Within at 0 K, r²SCAN, InGaSe<sub>5</sub> (Cc) is found to have a maximum clamped Pockels coefficient r^S of 13.81 pm/V, a largest product of refractive index cubed and clamped Pockels coefficient of 312.1 pm/V and a max. n³r^S/ε (ε parallel to the field) of 21.54 pm/V.
K<sub>3</sub>Nb<sub>3</sub>O<sub>6</sub>(BO<sub>3</sub>)<sub>2</sub> (P31m) was studied in at 0 K, r²SCAN, where its maximum clamped Pockels coefficient r^S equals 35.89 pm/V, its maximum clamped electro-optic figure of merit n³r equals 288.9 pm/V and its max. n³r^S/ε (ε parallel to the field) equals 14.50 pm/V.
Ag<sub>2</sub>Cd<sub>2</sub>GaAsTe<sub>6</sub> (Cm) was studied in at 0 K, r²SCAN, where its maximum clamped Pockels coefficient r^S equals 15.48 pm/V, its largest product of refractive index cubed and clamped Pockels coefficient equals 485.7 pm/V and its maximum clamped electro-optic figure of merit n³r/ε (ε along the field) equals 35.06 pm/V.
NaLiV<sub>2</sub>Mo<sub>2</sub>O<sub>12</sub> (R3) was studied in at 0 K, r²SCAN+rVV10, where its maximum clamped Pockels coefficient r^S equals 29.25 pm/V, its largest product of refractive index cubed and clamped Pockels coefficient equals 353.3 pm/V and its maximum clamped electro-optic figure of merit n³r/ε (ε along the field) equals 20.46 pm/V.
Within at 0 K, r²SCAN, Sc<sub>2</sub>GaN<sub>3</sub> (Cmc2<sub>1</sub>) is found to have a maximum clamped Pockels coefficient r^S of 3.92 pm/V, a max. n³r^S/ε (ε parallel to the field) of 2.03 pm/V and a maximum clamped electro-optic figure of merit n³r of 72.5 pm/V.
Within at 0 K, LDA, K<sub>2</sub>LiSi<sub>4</sub>As<sub>5</sub>Te<sub>2</sub> (Cmc2<sub>1</sub>) is found to have a maximum clamped Pockels coefficient r^S of 7.40 pm/V, a largest product of refractive index cubed and clamped Pockels coefficient of 225.0 pm/V and a max. n³r^S/ε (ε parallel to the field) of 19.13 pm/V.
Within at 0 K, r²SCAN, Li8Mg4Hg3CdP8 (P-4) is found to have a maximum clamped Pockels coefficient r^S of 8.67 pm/V, a maximum clamped electro-optic figure of merit n³r of 225.4 pm/V and a max. n³r^S/ε (ε parallel to the field) of 12.96 pm/V.
Within at 0 K, the Pockels tensor, GaAlSe<sub>3</sub> (Pnma) is found to have a maximum clamped Pockels coefficient r^S of 0.00 pm/V, a maximum clamped electro-optic figure of merit n³r/ε (ε along the field) of 0.00 pm/V and a largest product of refractive index cubed and clamped Pockels coefficient of 0.00 pm/V.
IO<sub>2</sub>F (Pca2<sub>1</sub>) was studied in at 0 K, r²SCAN+D4, where its maximum clamped Pockels coefficient r^S equals 11.96 pm/V, its largest product of refractive index cubed and clamped Pockels coefficient equals 73.1 pm/V and its maximum clamped electro-optic figure of merit n³r/ε (ε along the field) equals 12.63 pm/V.
Within at 0 K, LDA, CuGaI<sub>4</sub> (I-4) is found to have a maximum clamped Pockels coefficient r^S of 8.14 pm/V, a largest product of refractive index cubed and clamped Pockels coefficient of 117.5 pm/V and a max. n³r^S/ε (ε parallel to the field) of 16.65 pm/V.
SrTa<sub>2</sub>Si<sub>4</sub>O<sub>14</sub> (Cm) was studied in at 0 K, r²SCAN, where its maximum clamped Pockels coefficient r^S equals 50.64 pm/V, its maximum clamped electro-optic figure of merit n³r equals 303.2 pm/V and its max. n³r^S/ε (ε parallel to the field) equals 10.55 pm/V.
Within at 0 K, the Pockels tensor, paracelsian (BaAl<sub>2</sub>Si<sub>2</sub>O<sub>8</sub>) is found to have a maximum clamped Pockels coefficient r^S of 0.00 pm/V, a max. n³r^S/ε (ε parallel to the field) of 0.00 pm/V and a maximum clamped electro-optic figure of merit n³r of 0.0 pm/V.
Within at 0 K, r²SCAN, NaLiCaMgP2 (P3m1) is found to have a maximum clamped Pockels coefficient r^S of 1.11 pm/V, a maximum clamped electro-optic figure of merit n³r of 21.2 pm/V and a max. n³r^S/ε (ε parallel to the field) of 1.43 pm/V.
Within at 0 K, PBEsol, Zn<sub>2</sub>HfTiN<sub>4</sub> (Pc) is found to have a maximum clamped Pockels coefficient r^S of 20.74 pm/V, a largest product of refractive index cubed and clamped Pockels coefficient of 663.9 pm/V and a max. n³r^S/ε (ε parallel to the field) of 11.03 pm/V.
Within at 0 K, r²SCAN+rVV10, InSbSe (Pm) is found to have a maximum clamped Pockels coefficient r^S of 3.69 pm/V, a largest product of refractive index cubed and clamped Pockels coefficient of 74.1 pm/V and a maximum clamped electro-optic figure of merit n³r/ε (ε along the field) of 8.84 pm/V.
brownmillerite-type Ca<sub>2</sub>Al<sub>2</sub>O<sub>5</sub> was studied in at 0 K, r²SCAN, where its maximum clamped Pockels coefficient r^S equals 1.11 pm/V, its maximum clamped electro-optic figure of merit n³r equals 6.3 pm/V and its max. n³r^S/ε (ε parallel to the field) equals 0.44 pm/V.